First-principles data

orthorhombic RbAsO2 (Pbcm) | r²SCAN | average phonon frequency of the Rb atoms 87 cm^-1 | average phonon frequency of the As atoms 221 cm^-1 | average phonon frequency of the O atoms 395 cm^-1
tetragonal KBC4N4 (I4_1/a) | r²SCAN | average phonon frequency of the K atoms 96 cm^-1 | average phonon frequency of the B atoms 816 cm^-1 | average phonon frequency of the C atoms 752 cm^-1 | average phonon frequency of the N atoms 502 cm^-1
rhombohedral aluminum iridium fluoride (AlIrF6) (R-3) | r²SCAN | average phonon frequency of the Al atoms 452 cm^-1 | average phonon frequency of the Ir atoms 187 cm^-1 | average phonon frequency of the F atoms 366 cm^-1
orthorhombic Hg2CdSeS2 (Cmc2_1) | r²SCAN+rVV10 | average phonon frequency of the Hg atoms 56 cm^-1 | average phonon frequency of the Cd atoms 98 cm^-1 | average phonon frequency of the Se atoms 147 cm^-1 | average phonon frequency of the S atoms 241 cm^-1
tetragonal titanium nickel gallium antimonide (Ti2Ni2GaSb) (I-42d) | r²SCAN | average phonon frequency of the Ti atoms 234 cm^-1 | average phonon frequency of the Ni atoms 216 cm^-1 | average phonon frequency of the Ga atoms 176 cm^-1 | average phonon frequency of the Sb atoms 161 cm^-1
perovskite-type RbNbO3 (Amm2) | r²SCAN | average phonon frequency of the Rb atoms 132 cm^-1 | average phonon frequency of the Nb atoms 247 cm^-1 | average phonon frequency of the O atoms 414 cm^-1
rhombohedral ordered Mg0.5Hg0.5Te (R3m) | r²SCAN+rVV10 | average phonon frequency of the Mg atoms 226 cm^-1 | average phonon frequency of the Hg atoms 59 cm^-1 | average phonon frequency of the Te atoms 101 cm^-1
CuV3O8 (P-1) | r²SCAN | average phonon frequency of the Cu atoms 194 cm^-1 | average phonon frequency of the V atoms 362 cm^-1 | average phonon frequency of the O atoms 431 cm^-1